1. Hf (space group R-3m): r2SCAN elastic constant C11 194 GPa, elastic constant C12 76.3 GPa, elastic constant C13 60.9 GPa, elastic constant C33 202 GPa, elastic constant C44 51.3 GPa, elastic constant C14 6.8 GPa
2. YCoNiGa₂ (space group I-4m2, no. 119): r2SCAN elastic constant C11 161 GPa, elastic constant C12 68.1 GPa, elastic constant C13 92.2 GPa, elastic constant C33 164 GPa, elastic constant C44 48.6 GPa, elastic constant C66 49.9 GPa
3. Cr₃GaC₂ (space group P6₃/mmc, no. 194): r2SCAN elastic constant C11 205 GPa, elastic constant C12 134 GPa, elastic constant C13 96.8 GPa, elastic constant C33 286 GPa, elastic constant C44 106 GPa
4. MoNi₁₂Zn₃ (space group P4/mmm, no. 123): r2SCAN elastic constant C11 280 GPa, elastic constant C12 170 GPa, elastic constant C13 173 GPa, elastic constant C33 267 GPa, elastic constant C44 136 GPa, elastic constant C66 131 GPa
5. In₂Se₅ (space group Cc, no. 9): r2SCAN+rVV10 elastic constant C46 -0.2 GPa
6. La4Sb2PSe (space group P2/m): r2SCAN+rVV10 elastic constant C11 115 GPa, elastic constant C12 35.3 GPa, elastic constant C13 50.1 GPa, elastic constant C22 114 GPa, elastic constant C23 49.7 GPa, elastic constant C33 98.8 GPa
7. UNiGa₅ (space group P4/mmm, no. 123): r2SCAN elastic constant C11 192 GPa, elastic constant C12 48.7 GPa, elastic constant C13 57.1 GPa, elastic constant C33 207 GPa, elastic constant C44 63.1 GPa, elastic constant C66 60.0 GPa
8. Mg₇(HAsO₄)₄(AsO₄)₂ (space group P-1, no. 2): r2SCAN elastic constant C11 199 GPa, elastic constant C12 60.0 GPa, elastic constant C13 52.7 GPa, elastic constant C22 178 GPa, elastic constant C23 58.8 GPa, elastic constant C33 144 GPa
9. Ba₂Pt (space group R-3m, no. 166): r2SCAN+rVV10 elastic constant C11 36.6 GPa, elastic constant C12 14.0 GPa, elastic constant C13 9.2 GPa, elastic constant C33 16.0 GPa, elastic constant C44 3.8 GPa, elastic constant C14 -1.5 GPa
10. kaolinite Al₂Si₂O₅(OH)₄: r2SCAN+rVV10 elastic constant C24 6.4 GPa, elastic constant C25 -2.7 GPa, elastic constant C26 -1.1 GPa, elastic constant C34 4.4 GPa, elastic constant C35 -1.2 GPa, elastic constant C36 -0.2 GPa
11. Ce4B2N5 (space group C2/m): r2SCAN elastic constant C11 293 GPa, elastic constant C12 77.5 GPa, elastic constant C13 71.1 GPa, elastic constant C22 220 GPa, elastic constant C23 78.7 GPa, elastic constant C33 292 GPa
12. MnPSe4 (space group C2/m): r2SCAN+rVV10 elastic constant C11 34.7 GPa, elastic constant C12 14.7 GPa, elastic constant C13 17.8 GPa, elastic constant C22 123 GPa, elastic constant C23 32.1 GPa, elastic constant C33 142 GPa
13. V₅Pt₄Ga (space group P4/mmm, no. 123): r2SCAN elastic constant C11 428 GPa, elastic constant C12 26.3 GPa, elastic constant C13 129 GPa, elastic constant C33 348 GPa, elastic constant C44 151 GPa, elastic constant C66 55.8 GPa
14. TlMo₂O₂Cl₇ (space group P-1, no. 2): r2SCAN+U+rVV10 elastic constant C44 13.0 GPa, elastic constant C55 11.2 GPa, elastic constant C66 5.9 GPa, elastic constant C14 -3.1 GPa, elastic constant C15 0.7 GPa, elastic constant C16 0.6 GPa
15. Sm₂O₂Se (space group P-3m1, no. 164): r2SCAN elastic constant C11 188 GPa, elastic constant C12 81.8 GPa, elastic constant C13 72.4 GPa, elastic constant C33 193 GPa, elastic constant C44 72.5 GPa, elastic constant C14 -1.8 GPa
16. ZrMo2O8 (space group Pmn21): r2SCAN elastic constant C44 40.6 GPa, elastic constant C55 16.2 GPa, elastic constant C66 27.5 GPa
17. Ba₂NiCu₃Si₂ (space group P3m1, no. 156): r2SCAN elastic constant C11 158 GPa, elastic constant C12 55.1 GPa, elastic constant C13 23.9 GPa, elastic constant C33 112 GPa, elastic constant C44 11.5 GPa, elastic constant C14 -0.1 GPa
18. α-Pt₁₂Si₅: r2SCAN elastic constant C16 0.9 GPa
19. Nb5Mo4Pd (space group P4/mmm): r2SCAN elastic constant C11 348 GPa, elastic constant C12 162 GPa, elastic constant C13 144 GPa, elastic constant C33 342 GPa, elastic constant C44 46.6 GPa, elastic constant C66 49.5 GPa
20. behoite (Be(OH)₂): r2SCAN elastic constant C44 51.8 GPa, elastic constant C55 61.4 GPa, elastic constant C66 35.1 GPa
21. PdAuSb₄ (space group P2₁/c, no. 14): r2SCAN elastic constant C11 161 GPa, elastic constant C12 50.9 GPa, elastic constant C13 51.2 GPa, elastic constant C22 160 GPa, elastic constant C23 51.4 GPa, elastic constant C33 160 GPa
22. YRu₂Zn₂C (space group P4/mmm, no. 123): r2SCAN elastic constant C11 378 GPa, elastic constant C12 101 GPa, elastic constant C13 95.8 GPa, elastic constant C33 243 GPa, elastic constant C44 64.0 GPa, elastic constant C66 107 GPa
23. KBaTaS4 (space group P21/m): r2SCAN+rVV10 elastic constant C44 7.1 GPa, elastic constant C55 13.5 GPa, elastic constant C66 6.2 GPa, elastic constant C15 -9.9 GPa, elastic constant C25 -0.8 GPa, elastic constant C35 0.0 GPa
24. MgPt₂ (space group I4₁/amd, no. 141): r2SCAN elastic constant C11 249 GPa, elastic constant C12 148 GPa, elastic constant C13 143 GPa, elastic constant C33 251 GPa, elastic constant C44 89.8 GPa, elastic constant C66 105 GPa